{"formula": "gas-phase dissociative electron attachment e⁻ + MoCp2F2 → MoCp2F⁻ + F", "xc": "ωB97M-V//ωB97X-D3(BJ)", "remark": "not checked against measurements", "thermodynamic energy threshold E_thr at 0 K [eV]": 3.14}
{"formula": "Sc-substituted GaN in the rocksalt structure (Sc cation-site fraction 45.8%)", "case": "cell and ions relaxed to zero stress, single Ga26Sc22N48 SQS cell", "xc": "DFT-PBEsol", "a-axis lattice parameter [Å]": 4.347}
{"formula": "thermal ALD of TiSi on Si-terminated TiSi(210) (axes b < c < a) from TiBr4, then SiH4, then H2", "case": "doses: 10 Pa for 2 s then 100 Pa for 10 s then 100 Pa for 10 s, with 5 s purges", "xc": "a mean-field microkinetic model on rev-vdW-DF2 (worse than guessing on published processes)", "remark": "this model missed its lab check; some by-products' volatility is assumed; no growth of TiSi; that may be false, as this functional puts deposition too far uphill", "net Si GPC at 400 °C [atoms/nm²]": 0.23, "net Ti GPC at 400 °C [atoms/nm²]": 0.11}
{"formula": "first transition state in the aqueous cleavage of the Si-Si bond of SiF-Si under the dimer of a nine-atom cage cut from Si(100) and capped with H (a cluster model of silicon) by HF2⁻", "case": "3 further explicit waters, etchant at 1 mol/L, associative path; at this point: Si-F forms", "xc": "B3LYP-D4/C-PCM", "Si(central)–Si(leaving) bond length [Å]": 2.348, "magnitude of the imaginary vibrational frequency [cm^-1]": 91, "incipient Si–F bond length [Å]": 2.267, "attack angle relative to the bond to the leaving group [deg]": 81}
{"formula": "gallium arsenide", "case": "lanthanum diffusing interstitially, path: the lowest for long-range travel, charge +3", "xc": "DFT-r2SCAN", "remark": "this method missed its lab check", "lowest eigenvalue of the saddle-point elastic dipole tensor relative to the orientation-averaged ground state (positive for lattice expansion) [eV]": -4.7, "intermediate principal component of the activation elastic dipole, saddle point minus orientation-averaged ground state (positive if it expands the crystal) [eV]": 4.4, "max. principal value of the migration dipole tensor, transition state minus orientational average of the ground state (> 0 for expansion) [eV]": 5.1}
{"formula": "surface reaction CH3C(CH2)CHC(CH2)CH2(ads) + O(ads) → CH3C(CH)CHC(CH2)CH2(ads) + OH(ads) on Ru(10-15)", "xc": "harmonic transition-state theory on RPBE//rev-vdW-DF2", "log10 of the forward rate constant in s⁻¹ at 200 °C, per site at unit coverages": -10.6, "log10 of the forward rate constant in s⁻¹ at 300 °C, per site at unit coverages": -6.5, "log10 of the forward rate constant in s⁻¹ at 400 °C, per site at unit coverages": -3.6, "300 °C reverse rate constant per site at unit coverages, log10(k/s⁻¹)": -1.6}
{"formula": "amorphous SiO2 film surface with an areal OH density of 4.1/nm²", "case": "pentakis(dimethylamido)tantalum adsorbed, cell footprint 1.45 nm²", "xc": "transition-state theory on optB88-vdW//r2SCAN+rVV10", "remark": "not checked against measurements; one patch of a glass that a learned potential made; the slab has a lower form", "Arrhenius activation energy for molecular desorption (250 °C) [eV]": 1.41, "decadic logarithm of the molecular desorption rate constant in s⁻¹ at 150 °C": 2.9, "decadic logarithm of the molecular desorption rate constant in s⁻¹ at 250 °C": 6.1, "decadic logarithm of the molecular desorption rate constant in s⁻¹ at 350 °C": 8.3, "decadic logarithm of the molecular desorption rate constant in s⁻¹ at 450 °C": 9.9}
{"formula": "silicon", "case": "osmium in an interstitial position, charge 0, spin 1, about Td symmetry, nucleus: Si with 4 Si at 2.35 to 2.36 Å, 8.17 Å from the atom with the most spin, mean of 12 alike", "xc": "DD-PBE0 on HSE06 geometries", "remark": "the isotropic part lacks core polarization", "isotropic hyperfine interaction with the ²⁹Si nucleus [MHz]": -1.74, "axial spin-dipolar term b of the ²⁹Si A-tensor (A∥ = a_iso + 2b) [MHz]": -0.20}
{"formula": "SiOCN (amorphous, 11 at% H, model formula Si40O40N18C10H14)", "case": "one CH4 molecule, lowest-energy site in one cell, centered 2.79 Å from the nearest atom of the pristine glass, shortest H–H contact 2.25 Å", "xc": "PBE0-D3(BJ) on r2SCAN+rVV10 geometries", "remark": "not checked against measurements; the glass is a bond-switching model", "dissolution energy (referenced to the free gas, negative if favorable) [eV]": -0.41}
{"formula": "isolated neutral Rb–Pb atom pair", "case": "unrestricted formalism, lowest electronic state obtained", "xc": "scalar-relativistic r2SCAN", "difference between the numbers of majority- and minority-spin electrons at 0.8 Å": 1, "difference between the numbers of majority- and minority-spin electrons at 0.9 Å": 1, "difference between the numbers of majority- and minority-spin electrons at 1 Å": 1, "difference between the numbers of majority- and minority-spin electrons at 1.1 Å": 1, "difference between the numbers of majority- and minority-spin electrons at 1.2 Å": 1, "difference between the numbers of majority- and minority-spin electrons at 1.3 Å": 1}
{"formula": "SrCu2Ga", "sg": "R-3m", "xc": "r2SCAN + Boltzmann transport", "remark": "this method missed its lab check", "ρph along the a axis at 295 K [μΩ·cm]": 9.89, "phonon-limited electrical resistivity along c at 295 K [μΩ·cm]": 96.6, "direction-averaged phonon-limited resistivity at 295 K [μΩ·cm]": 14.1}
{"formula": "SiF3N(CH3)2* → N(CH3)2* + SiF3* on Co/Si-terminated CoSi(100)", "xc": "rev-vdW-DF2", "remark": "not checked against measurements", "reaction energy for separately adsorbed reactants and products [eV]": -0.66}